Calculated properties

CH3CHNCH3 adsorbed on Si-terminated IrSi(011) (axes b < a < c) by rev-vdW-DF2 (remark: this method missed its lab check on binding energies) → harmonic free energy of adsorption at 10 Pa and 200 °C -0.37 eV, harmonic free energy of adsorption at 10 Pa and 300 °C -0.11 eV, harmonic free energy of adsorption at 10 Pa and 400 °C 0.15 eV
Al in place of Zr paired with a vacancy of O at the 180° domain wall on (100) in polar orthorhombic (Pca21) ZrO2, with the tetragonal pattern reversed and the polar layers in register, charge +1, defect at (0, 0, 0) and (-0.25, -0.25, 0.25) of the non-polar parent's cell, 3-fold O site, one defect per 51 Å² of wall by r2SCAN on r2SCAN+rVV10 geometries (remark: not checked against measurements; the wall slides freely from some places; uncorrected for its images' field, which can attract the wall) → binding energy of the defect to the domain wall, positive for attraction 0.612 eV
pristine NiAl(110), surface Al atom (bonded to 6 Ni and 4 Al, and to Cl of the adsorbate; level with the adsorbate-free surface's top heavy atom; one of 2 alike) beside reacted SiH3Cl (split into SiH3 (on Ni) and Cl (on Al and Ni)), adsorbed at a surface density of 1.08 × 10¹⁴ per cm² by RPBE ΔSCF on r2SCAN+rVV10 geometries (remark: its lab check passed, but had no case like this; its calibration, in a metal, may not carry over; other products may be lower) → Al 2p3/2 core-level binding energy relative to E_F (calibrated against one experimental peak) 72.78 eV
RuO(Me-amd)* → RuO* + Me-amd* over Ru(10-11), Me-amd: N,N'-dimethylacetamidinate by RPBE//rev-vdW-DF2 (remark: this method puts whole depositions too far uphill) → ΔE_rxn (species adsorbed separately) -0.20 eV
H/Al(111) with 7.3 H atoms nm⁻² adsorbed on the originally clean surface, 0.83 nm² surface cell by r2SCAN+rVV10 (remark: a rebuilt layer, which a real surface needn't reach; this method missed its lab check on level shifts) → electron work function 4.27 eV, work function change relative to the unmodified surface 0.08 eV
low-density amorphous InGaZnO4 (5.24 g/cm³), O atom (neighbours Ga at 1.78 Å (which has 4 O), Ga at 1.88 Å (5 O), Zn at 2.01 Å (4 O); 2.55 Å from the defect) at an O vacancy holding one H (charge -1; as H on metal; the missing O was bonded to 1 Ga and 2 Zn; nearest metals Zn at 1.6 Å, Ga at 1.7 Å, Zn at 2.1 Å, Zn at 2.8 Å and Zn at 3.7 Å) by r2SCAN ΔSCF (remark: not checked against measurements; a learned potential made the glass; it may ionize in a larger cell; metals trap two of the electrons, and in HSE06 such forms are almost never as stable as charge +1; without the cell's charged background, about 0.2 eV higher per unit of positive charge) → O 1s core-level binding energy shift relative to the O average in the defect-free film -0.88 eV
orthorhombic Pca2_1 ZrO2:La (6.25% of cation sites) with compensating vacancies on 1.56% and additional uncompensated vacancies on 3.12% of the O sites, at zero stress, single quasirandom Zr30La2O61 supercell without domain walls, tensor axes: 1 long axis, 3 along P (P = 0 in fluorite) by r²SCAN (remark: not checked against measurements; the gap is narrow, which makes responses unsure) → d33 piezoelectric coefficient -3.0 pm/V, d31 piezoelectric coefficient -2.9 pm/V, d32 piezoelectric coefficient -3.2 pm/V, d15 piezoelectric coefficient -3.6 pm/V, d24 piezoelectric coefficient 7.4 pm/V, film piezoelectric modulus d33,f under substrate clamping, along c -4.97 pm/V
non-crystalline Si3N4 functionalized with NH2 at 4.3 groups/nm² and NH at 4.3 groups/nm², O atom (bonded to N and Si of the surface) of adsorbed atomic O, adsorbed at a surface density of 0.86 × 10¹⁴ per cm² by r2SCAN ΔSCF on r2SCAN+rVV10 geometries (remark: not checked against measurements; one small patch, and a learned potential made the glass; the surface is metastable, as it has a lower form; a bond of the surface opens; less sure, as electrons probably drifted into a level that the hole pulls down) → O 1s chemical shift referenced to the oxygen atom bonded to 2 H in the free H2O molecule -4.04 eV, final-state effect on the O 1s core-electron binding energy shift from O bonded to 2 H in gaseous H2O -3.45 eV
nonpolar layered hexagonal AlN with its layers held flat and hafnium substituting for 4.17% of the cations and carbon for 4.17% of the anions, fully relaxed, single Al46Hf2C2N46 SQS by PBEsol (remark: not checked against measurements) → a lattice parameter 3.323 Å, c 4.192 Å
gas-phase dissociative electron attachment e⁻ + Al(CH2tBu)Cl2 → Al(CH2tBu)Cl⁻ + Cl by PBE0-D3(BJ)//ωB97X-D3(BJ) (remark: not checked against measurements) → thermodynamic threshold energy at 0 K 3.51 eV
[BiCl2(H2O)6]+ (solvent: water), DD-8 geometry, singlet by B3LYP-D4/C-PCM with no outer waters → bond distance d(O–H) for the H with the most positive atomic charge 0.972 Å, ZPE correction 381.4 kJ/mol, Bi coordination number 8
gas-phase dissociative ionization e⁻ + Ru(C4H6) → Ru⁺ + 1,3-C4H6 + 2 e⁻, ligand: butadiene by PBE0-D3(BJ)//ωB97X-D3(BJ) (remark: not checked against measurements; an atom's spin-orbit lowering may be too small) → thermodynamic threshold energy at 0 K 9.57 eV
AlOs in Pm-3m, B hopping between interstitial positions, p(B2H6) = p(H2) = 1 bar, assuming a dilute solution and no compound formation by PBEsol + harmonic transition-state theory on rescaled r2SCAN geometries and vibrations (remark: not checked against measurements) → common logarithm of the permeability coefficient in atoms per metre per second at 100 °C -7.9
amorphous SiO2 with 4.1 OH per nm², reaction O-H* + Hf(MeCp)2Me(OMe) → O-Hf(MeCp)2(OMe)* + CH4 (Hf(MeCp)2Me(OMe) = methoxo(methyl)bis(methylcyclopentadienyl)hafnium) at a full inhibitor layer of (dimethylamino)trimethylsilane (bound by SiMe3(NMe2) + H* → SiC3H9* + C2H7N; 2.8 per nm²), less one molecule per cell,, 1.45 nm² cell, gas at 10 Pa by transition-state theory on rev-vdW-DF2//r2SCAN+rVV10 (remark: not checked against measurements; one patch of a glass that a learned potential made; the slab has a lower form; with estimated vibrations) → log10[k(250 °C)/s⁻¹] for the adsorbed precursor state reacting -1.7
Ga–P bond cleavage in Ga(OH)2(H2O)-PH2 (a cluster model of GaP) by HF in aqueous solution, explicit solvation by 4 further H2O, 1 mol dm⁻³ etchant, mechanism in which the metal first coordinates the new ligand by ωB97M-V/SMD//B3LYP-D4 (remark: this method missed its lab check; includes the metal's uptake of water; the metal may hold too few waters) → complexation free energy at 25 °C (reactant complex minus separated reactants) -12.1 kJ/mol, TS1 Gibbs energy minus the sum of the isolated reactant Gibbs energies (H transfer, T = 25 °C) 42.3 kJ/mol, Gibbs energy of the first intermediate relative to the separated reactants (with the bond whole and no new group other than water on the metal, 25 °C) 24.3 kJ/mol, Gibbs free energy of TS2 (Ga–F bond formation) relative to the separated reactants at 25 °C 37.8 kJ/mol, G_rel of intermediate 2 after coordination of a new non-water ligand to the metal and before bond cleavage (25 °C, reference: separated reactants) -17.4 kJ/mol, ΔG_PC relative to isolated reactants (T = 25 °C) -33.8 kJ/mol
In-Ga-Zn oxide (amorphous, 2:2:1 metal atomic ratio), O atom (bonded to 2 In and 1 Ga at 1.87 to 2.09 Å), pristine structure from quench run 6 by r2SCAN with semicore states (remark: such values missed their lab check; a learned potential made the glass) → nuclear quadrupole coupling constant C_Q of ¹⁷O 3.76 MHz
the reaction AlH(Cp)* → Al(Cp)* + H* on Al-terminated Al3Ta(110) by harmonic transition-state theory on rev-vdW-DF2 (remark: this method missed its lab check on barriers; the saddle is mainly another motion than the bond's breaking) → decadic logarithm of the forward rate coefficient in s⁻¹ at 200 °C 7.0, decadic logarithm of the forward rate coefficient in s⁻¹ at 300 °C 8.2, decadic logarithm of the forward rate coefficient in s⁻¹ at 400 °C 9.0
AsMe3 adsorbed on hydroxylated α-Al2O3(0001), with 15.3 bridging OH per nm², coverage 0.73 per nm², intact by r2SCAN+rVV10 → slab deformation energy 0.03 eV, E_def(adsorbate) 0.01 eV, interaction energy of the deformed adsorbate and surface -0.55 eV, nonlocal dispersion component of E_ads -0.28 eV
In-doped Ge (Fd-3m, 8.1×10²⁰ cm⁻³, 1.85 at.% substitutional In), periodically doped with neutral impurities, r2SCAN cell parameters from before doping, excluding SOC, CB edge read at the L point by LAK on r2SCAN geometries (remark: not checked against measurements) → energy of the Γ valley above the CBM (undoped) 0.032 eV, Δ(E_Γ − E_c) of the Γ conduction valley on doping -0.005 eV, height of the valley at 0.81 of the Γ-to-X distance above the bottom of the conduction band in the pure host 0.300 eV, Δ(E_valley − E_c), doped minus undoped, for the CB valley at 0.81 of Γ→X -0.013 eV
an isolated pair of neutral Si and Kr atoms, lowest electronic state found by scalar-relativistic r2SCAN → energy of the highest occupied orbital at an internuclear distance of 1.1 Å -3.16 eV, energy of the highest occupied orbital at an internuclear distance of 1.2 Å -3.20 eV, energy of the highest occupied orbital at an internuclear distance of 1.3 Å -3.29 eV, energy of the highest occupied orbital at an internuclear distance of 1.4 Å -3.42 eV, energy of the highest occupied orbital at an internuclear distance of 1.5 Å -3.54 eV, energy of the highest occupied orbital at an internuclear distance of 1.6 Å -3.66 eV
excess Fe atom in non-crystalline SiO2, q = +2, midgap Fermi level, mean over the most stable site in each supercell by HSE06 on r2SCAN geometries (remark: not checked against measurements; a learned potential made the glass) → solution energy relative to an isolated Fe atom -1.36 eV
zinc-blende GaAs in F-43m, complex of O substituting for As and Si substituting for Ga (O_As–Si_Ga), charge +2, atom: Si with 1 O at 1.63 Å and 3 As at 2.40 to 2.48 Å, part of the defect by r2SCAN ΔSCF (remark: such values missed their lab check; one k-point can split like atoms by about 0.3 eV; the frozen core may make Si's shifts 10 to 20% too large) → Si 2p core-level shift with respect to Si_Ga in the +1 charge state 0.54 eV, initial-state contribution to the Si 2p core-level shift relative to substitutional Si on the Ga site in charge state +1 0.24 eV, final-state contribution to the Si 2p core-level shift relative to Si on the Ga site in charge state +1 0.30 eV
Sb-doped wurtzite AlN with Sb on 16.7% of cation sites, fully relaxed, single Al40Sb8N48 SQS by HSE06 (remark: the same calculation in r2SCAN+rVV10 missed its lab check) → square of the thickness-mode electromechanical coupling factor k_t 2.0 %
Cl/Si(100)-(2×1) (two Cl per dimer, one on each atom), recoil ejection of Cl from the surface, PKA: outermost Cl with 1 Cl–Si bond to the surface, direction: outward normal, cell: 1.18 nm², temperature: 0 K by PBEsol on r2SCAN geometries (remark: the same calculation in r2SCAN missed its lab check on differences between elements' cohesive energies) → ΔE for removal of neutral Cl to infinity (all atoms frozen) 4.33 eV
anatase TiO2 with 6 Hf for Ti in 8 formula units, one quasi-random cell, stress-free, space group C2/m, the ideal anatase cell's axes a ≤ b by PBEsol (remark: not checked against measurements) → unit cell parameter a 3.929 Å, cell length b 3.931 Å, lattice constant c 10.318 Å, volume per f.u. 39.83 Å3, maximum deviation of the cell angles from 90° 0.2 °
hydroxylated m-ZrO2(-111), bridging OH coverage 4.5 nm⁻², reaction MoCp2H2 → MoH(C5H5)2* + H* (MoCp2H2 = bis(cyclopentadienyl)dihydridomolybdenum), 1.33 nm² supercell by HSE06-D3(BJ)//r2SCAN+rVV10 (remark: r2SCAN+rVV10 missed its lab check on barriers) → TS energy relative to separated reactants 1.25 eV
post-reactive complex in the gas-phase abstraction reaction of NbF5 with CH3 to give NbF4 and CH3F, doublet state by PBE0-D3(BJ)//ωB97X-D3(BJ) (remark: not checked against measurements) → enthalpy at 298 K with respect to the infinitely separated reactants 15.3 kJ/mol
TaP in I41md, free-standing 0.78 nm diameter [100] nanowire, 10 atoms per repeat, as Ta5P5 by RPBE on rescaled r2SCAN geometries → g(E_F), electronic density of states per atom at the Fermi level 0.359 states/(eV atom)
interstitial Si near the interface of SiO2 on Si3N4, 6.6 Å into the amorphous Si3N4 from interface 2, bonded to 4 N at charge +4, bonded to 1 H + 2 N + 1 Si at charge -2, Fermi level at the VBM of amorphous Si3N4, against Si by HSE06 (remark: one site in one model; the defect moves or rebonds away from this site; not checked against measurements) → defect formation energy in charge state 0 0.20 eV
reaction acac* + HI* → Hacac* + I* on Mo(110), Hacac: acetylacetone (enol), acac: acetylacetonate by RPBE//rev-vdW-DF2 (remark: not checked against measurements) → ΔE_rxn (species adsorbed separately) -1.11 eV
interface-adjacent H interstitial in the Al2O3/GaN(0001) heterostructure, 2.0 Å into amorphous Al2O3 from interface 2, N face (000-1) of GaN against Al2O3, bonded to 1 O at charge +1 and to 2 Al at charge -1 by HISS (remark: one site in one model; shallow levels aren't counted; its depth differs with its charge) → stable charge state at the VBM of GaN 1 e, stable charge q at the GaN conduction-band edge Fermi level position -1 e
reaction AlCl3* + CuI* → AlCl3I* + Cu* on the Al-terminated θ-CuAl2(001) surface by harmonic transition-state theory on optB88-vdW//rev-vdW-DF2 (remark: the same calculation in rev-vdW-DF2 missed its lab check on barriers) → common logarithm of the rate constant of the forward reaction in s⁻¹ per site, at 200 °C and unit coverages 3.8, common logarithm of the rate constant of the forward reaction in s⁻¹ per site, at 300 °C and unit coverages 5.3, common logarithm of the rate constant of the forward reaction in s⁻¹ per site, at 400 °C and unit coverages 6.3